Q: What does r²SCAN ΔSCF on r²SCAN+rVV10 geometries give for a Ge atom (bonded to 4 Cl) of gaseous germanium tetrachloride (GeCl4) (isolated molecule) (remark: a 3p hole stands in for the 3d one)?
A: The vacuum-referenced Ge 3d5/2 core-level binding energy calibrated against one experimental peak is 39.42 eV, the Ge 3d5/2 binding energy shift relative to Ge bonded to 4 H in gas-phase GeH4 is 2.57 eV, the initial-state Ge 3d5/2 chemical shift referenced to Ge bonded to 4 H atoms in the free GeH4 molecule is 3.23 eV and the final-state component ΔE_final of the Ge 3d5/2 shift from Ge bonded to 4 H in GeH4 gas is -0.66 eV.

Task: estimate the ωB97X-D3(BJ) result for gaseous HfCp(NMe2)⁺ (doublet, rearranged, cation of: (cyclopentadienyl)(dimethylamido)hafnium).
Answer: zero-point energy 4.562 eV

Q: What does HSE06 give for a vacancy of Ge in zinc-blende SiGe in F-43m (an ordered alloy, charge -1, spin 1/2, about Cs symmetry) (remark: a lower, rearranged state exists; the state is in doubt; the ground state is unsure)?
A: The total net spin on germanium atoms is 0.29 electrons and the total net spin on silicon atoms is 0.71 electrons.

Q: What does r²SCAN+rVV10 give for BF3/Ru(0001), clean surface (coverage 0.99 per nm², intact) (remark: this method missed its lab check)?
A: The adsorbate binding energy E_b (more negative = stronger binding) is -0.36 eV.

Q: What does LAK on r²SCAN geometries give for an O atom (bonded to 4 In at 2.15 to 2.29 Å) in amorphous oxide of In and Ga in the atomic ratio 3:1 (defect-free, quenched sample 3) (remark: such values missed their lab check; a learned potential made the glass)?
A: The nuclear quadrupole coupling constant C_Q of ¹⁷O is 4.33 MHz.

Task: estimate the PBEsol on r²SCAN+rVV10 geometries result for rutile-phase TiO2 doped substitutionally with 1 Al in place of Ti and interstitially with 1 H per 8 formula units (lowest arrangement found, (110) film clamped to the lattice of MoO2, space group P1, the ideal rutile cell's axes a ≤ b) (remark: not checked against measurements).
Answer: mean Born effective charge Z*_aa of O -2.47 e, average Born effective charge of O along the b axis -2.58 e, mean cc component of the Born effective charge tensor of O -3.26 e, mean Born effective charge Z*_aa of H 0.67 e, average Born effective charge of H along the b axis 0.71 e and mean cc component of the Born effective charge tensor of H 0.47 e

Task: estimate the transition-state theory on r²SCAN+rVV10 result for the reaction MoO2Cl2 → MoO2Cl* + Cl* at a full inhibitor layer of 3-hexyne (bound by hexyne → C6H9* + ½ H2; 2.8 per nm²), less one molecule per cell, on clean TiN(100) surface (1.78 nm² cell, gas at 10 Pa) (remark: not checked against measurements; its electronic state is in doubt; with estimated vibrations).
Answer: E_a(from adsorbed state, 400 °C) in the Arrhenius rate law 0.75 eV, log10(ν / s⁻¹) of the reaction out of the adsorbed state at 400 °C 13.2, log10 of the rate constant from the adsorbed state in s⁻¹ at 400 °C 7.6 and log10 of the forward turnover frequency in s⁻¹ at 400 °C, neglecting the reverse reaction 4.2

Task: estimate the r²SCAN on r²SCAN+rVV10 geometries result for a free-standing (101)-oriented film of polar orthorhombic HfO2 (Pmn21, 6 cation layers thick) (indexed on a 3.4 × 5.1 × 3.8 Å cell, with 1 × (F⁻ added on the positive face and O replaced by F on the negative face) per 26 Å² cell) (remark: not checked against measurements; it may have no barrier to the lower form; only metastable).
Answer: E_vac at the face with positive polarisation charge referenced to E_vac at the face with negative polarisation charge 0.00 eV

Task: estimate the HISS result for O interstitial in amorphous In-Ga-Zn-O (In:Ga:Zn = 3:1:2) (mean over sites) (remark: a learned potential made the glass; not checked against measurements, and a related check on crystals missed).
Answer: charge-state transition level (0/-2) under the CBM 1.12 eV and charge-state transition level (0/-2) referenced to the VBM 1.98 eV

Q: What does transition-state theory on r²SCAN+rVV10 give for the reaction N (adatom) + Si (top layer) → N (top layer) + Si (adatom) (an adatom's exchange into the top layer) on clean Si(001)-2×1 with −3.0% in-plane biaxial strain (2.22 nm² cell) (remark: not checked against measurements)?
A: The log10 of the rate constant in s⁻¹ at 400 °C is 5.5, the log10 of the rate constant in s⁻¹ at 600 °C is 7.2, the log10 of the rate constant in s⁻¹ at 800 °C is 8.3 and the log10 of the rate constant in s⁻¹ at 1000 °C is 9.0.

Task: estimate the r²SCAN+rVV10 result for Zn-doped tetragonal (P42/nmc) ZrO2 with Zn on 9.38% of cation sites and compensating vacancies on 4.69% of O sites (stress-free, one quasi-random Zr29Zn3O61 cell) (remark: not checked against measurements; the tetragonal cell is distorted, and is tetragonal only on average).
Answer: minimum pseudocubic lattice parameter 5.097 Å, pseudocubic lattice parameter b_pc, with a_pc ≤ b_pc ≤ c_pc 5.115 Å and longest cell edge in the pseudocubic setting 5.135 Å

Q: What does ωB97M-V//ωB97X-D3(BJ) give for the gas-phase dissociative electron attachment e⁻ + Pd(allyl)(OH) → Pd(OH)⁻ + allyl (remark: not checked against measurements)?
A: The thermodynamic threshold (T = 0 K) is 1.32 eV.

Q: What does r²SCAN on r²SCAN+rVV10 geometries give for a C atom (in C6H6N; bonded to H and 2 C; C-C 1.38 to 1.40 Å; one of 2 alike) of the adsorbed product of the step OH* + aniline → NHPh* + H2O on bixbyite-phase Y2O3(111) after hydroxylation, with 3.1 OH/nm² in bridging positions (coverage 0.52 per nm²) (remark: the product may have lower forms)?
A: The Bader atomic charge q(C) in the electronic ground state is 0.00 e, the Bader charge on core-ionised C, counting the hole's positive charge is -1.22 e, the number of electrons gained by the adsorbate on core-hole formation from Bader analysis, which overestimates the charge transfer is 0.17 and the range of initial-state C 1s core-level shifts among like atoms (max − min) is 0.15 eV.

Q: What does r2SCAN give for the Ia-3 phase of In2O3 with fluorine incorporated at 2.08% of its oxygen sites (9.5×10²⁰ dopants per cm³) (periodic array of neutral dopants, at the undoped r2SCAN lattice, no spin-orbit coupling) (remark: not checked against measurements)?
A: The E_F − E_C is 1.201 eV.

Task: estimate the rev-vdW-DF2//PBE0-D3(BJ) result for the gas-phase reaction Nb((CH3)3CN)(N(CH3)2)3 → Nb((CH3)3CN)(N(CH3)2)2 + N(CH3)2 (remark: not checked against measurements).
Answer: reaction enthalpy at 298 K 343.0 kJ mol⁻¹

Task: estimate the PBE0-D3(BJ)/SMD//B3LYP-D4 with 12 explicit outer waters result for the aqueous equilibrium [Co(H2O)6]²⁺ + CHO2⁻ ⇌ [Co(CHO2)(H2O)5]⁺ + H2O (ligand, in any protonation state: formate) (remark: the same calculation in ωB97M-V/SMD missed its lab check; the method's mean absolute error on like measurements is 2.2 log units).
Answer: log10 K_assoc at T = 25 °C 3.3

Task: estimate the rev-vdW-DF2//r²SCAN+rVV10 result for RuO4 on clean α-Al2O3(0001) (coverage 0.73 per nm², intact) (remark: not checked against measurements; the gap nearly closes, so it's sensitive to the cell and method).
Answer: adsorbate binding energy E_b (more negative = stronger binding) -1.40 eV

Q: What does r²SCAN with HSE06 band edges give for N on O's site in MgAl2O4 spinel in Fd-3m (remark: the host's gap may be too narrow; this method missed its lab check)?
A: The charge-state transition level (+2/+1) referenced to the VBM is 1.11 eV, the charge-state transition level (+2/+1) under the CBM is 6.07 eV, the charge-state transition level (+1/0) referenced to the VBM is 1.64 eV, the charge-state transition level (+1/0) under the CBM is 5.54 eV, the charge-state transition level (0/-1) referenced to the VBM is 2.90 eV and the charge-state transition level (0/-1) under the CBM is 4.29 eV.

Q: What does RPBE on rescaled r²SCAN geometries give for Al in Fm-3m (remark: not checked against measurements)?
A: The bulk ballistic conductance per unit area along [011] at room temperature is 1.44 ×10¹⁵ S/m².

Q: What does r²SCAN+rVV10 give for a freestanding ZrO2 membrane with (101) faces and 16 cation layers, derived from the polar oIII polymorph (Pca2_1) (polar axis c, bare, faces named by its polarization as cut) (remark: not checked against measurements)?
A: The ΔE_bulk of the parent phase relative to the m-phase (P21/c) is 34.8 meV per cation.

Task: estimate the r²SCAN on r²SCAN+rVV10 geometries result for reacted CF2 (turned into CHF2 (with H from the slab, on C)) on trimethylsilylated α-cristobalite SiO2(101) (2.4 OSiMe3/nm², 2.4 OH/nm²) (coverage 0.61 per nm²) (remark: one of several forms of this termination; other products may be lower).
Answer: adsorbate-induced vacuum level shift relative to the adsorbate-free surface -0.17 eV

Task: estimate the LDA result for Zn0.67Mg0.33O (wurtzite), Y content 8.33% of cation sites, compensating cation vacancies 4.17% of cation sites (stress-free, one quasi-random Zn26Mg16Y4O48 cell, single domain) (remark: not checked against measurements).
Answer: stress-form piezoelectric constant (e33) 1.66 C/m², stress-form piezoelectric constant (e31) -0.78 C/m², stress-form piezoelectric constant (e15) -0.56 C/m² and e31,f piezoelectric coefficient of a substrate-clamped film -1.83 C/m²

Q: What does r2SCAN give for charge-compensated Y/Sc co-doped polar orthorhombic ZrO2 (Pca2_1) with Y on 6.25% and Sc on 6.25% of cation sites and vacancies on 3.12% of O sites (stress-free, one quasi-random Zr28Y2Sc2O62 cell) (remark: not checked against measurements; a more distorted form of the stress-free polar phase is lower)?
A: The Hill bulk modulus, B_H is 200 GPa and the G_H is 89 GPa.

Task: estimate the HSE06 on r²SCAN geometries result for an O atom (bonded to 2 In and 2 Ga; to 1 In and 2 Ga without the defect; 2.96 Å from the defect) at an O vacancy (charge 0; the missing O was bonded to 3 In; nearest metals In at 1.7 Å, In at 1.9 Å, In at 2.6 Å, Ga at 3.4 Å and Ga at 3.5 Å) in amorphous oxide of In and Ga in the atomic ratio 1:1 (remark: such values missed their lab check; a learned potential made the glass).
Answer: nuclear quadrupole coupling constant C_Q of ¹⁷O -2.97 MHz

Q: What does RPBE//r²SCAN+rVV10 give for the reaction CH3* → CH3(g) (desorption of a radical) at a surface As atom on otherwise clean GaAs(001)-c(4×4)β (a neighbouring As bears nothing, the dimer is the middle one of its block, 1.28 nm² cell) (remark: not checked against measurements)?
A: The reaction energy for desorption is 0.92 eV.

Q: What does rev-vdW-DF2//r²SCAN+rVV10 give for the reaction O-H* + Ru(C6H6)(chd) → O-Ru(chd)(C6H6·H)* (Ru(C6H6)(chd) = (benzene)(1,3-cyclohexadiene)ruthenium) on amorphous WO3 with 4.1 OH/nm² (model of the native oxide on W) (1.46 nm² cell) (remark: not checked against measurements; one patch of a glass that a learned potential made)?
A: The energy change of reaction from isolated reactants to adsorbed products is -0.74 eV.

Q: What does LAK give for Nb3Si in I-4 (r2SCAN structure)?
A: The specific Sharvin conductance, (001) plane is 0.161 ×10¹⁵ S/m², the specific Sharvin conductance, (100) plane is 0.232 ×10¹⁵ S/m², the specific Sharvin conductance, (110) plane is 0.229 ×10¹⁵ S/m², the specific Sharvin conductance, (101) plane is 0.181 ×10¹⁵ S/m² and the specific Sharvin conductance, (111) plane is 0.190 ×10¹⁵ S/m².

Q: What does HSE06 give for a Ga dangling bond (backed by two As and one O) with Mg in place of the Ga near the interface of Al2O3 on Ga-terminated GaAs(001) (0.7 Å into the GaAs from interface 1, the upper cation-terminated (001) face of GaAs against Al2O3) (remark: one site in one model; the defect moves or rebonds away from this site)?
A: The integrated spin density in charge state +2 is 0.00 Bohr magnetons, the distance from the Mg atom to its nearest bonded neighbor, O, in the +2 charge state is 1.937 Å and the atomic charge of Mg in the intrinsic atomic orbital basis, charge state +2 is 1.61 e.

Task: estimate the r2SCAN result for a Ga atom (neighbours O at 1.81, 1.83 and 1.88 Å; H at 1.56 Å; nearest metal Ga at 3.02 Å; 1.56 Å from the defect) at an O vacancy holding one H (charge +1; as H on metal; the missing O was bonded to 2 Ga and 1 Zn; nearest metals Ga at 1.7 Å, Zn at 1.9 Å, Ga at 2.1 Å, Ga at 2.9 Å and In at 3.5 Å) in a-In–Ga–Zn–O with cation ratio In:Ga:Zn = 1:3:2 (remark: not checked against measurements; a learned potential made the glass; without the cell's charged background, about 0.2 eV higher per unit of positive charge; with the core hole its sign may differ).
Answer: initial-state Ga 1s binding energy relative to the average for gallium in the defect-free film 0.15 eV and change in the atom's initial-state Ga 1s binding energy on introducing the defect 0.35 eV

Task: estimate the LDA result for polar orthorhombic (Pca21) ZrO2 with Ba on 6.25% of the cation sites and compensating vacancies on 3.12% of the O sites (stress-free, one quasi-random Zr30Ba2O62 cell, single domain, axis 1 the long one and 3 along the polarization as counted from fluorite) (remark: not checked against measurements).
Answer: piezoelectric strain coefficient d33 -4.5 pm/V, piezoelectric strain coefficient d31 0.5 pm/V, piezoelectric strain coefficient d32 -5.7 pm/V, piezoelectric strain coefficient d15 -2.6 pm/V, piezoelectric strain coefficient d24 6.7 pm/V and d33,f piezo coefficient of a clamped thin film (c-axis direction) -6.16 pm/V

Q: What does rev-vdW-DF2 give for CO adlayer on the Si-terminated NbSi2 (10-12) facet (1.53 nm² cell) (remark: the surface itself rearranges; at best metastable in rev-vdW-DF2; a forced packing, past saturation)?
A: The work function at an adsorbate density of 13.7 nm⁻² is 6.08 eV and the mean atoms-in-molecules (Bader) net charge per adsorbate at 13.7 per square nanometre is -0.55 e.

Q: What does r²SCAN ΔSCF on r²SCAN+rVV10 geometries give for a C atom (bonded to 2 H and 2 C; one of 2 alike) of intact adsorbed BuNH2 on adsorbate-free Cu (111) facet (coverage 1.14 per nm²) (remark: not checked against measurements; the hole is probably overscreened in this small cell)?
A: The core-level C 1s binding-energy shift (relative to C bonded to 2 H and 2 C in gaseous BuNH2, 1.52 and 1.52 Å from its heavy neighbours, after adding the adsorbate-free surface's work function) is -0.62 eV and the final-state (screening) part of the C 1s shift (relative to C bonded to 2 H and 2 C in gaseous BuNH2, 1.52 and 1.52 Å from its heavy neighbours, after adding the adsorbate-free surface's work function) is -1.77 eV.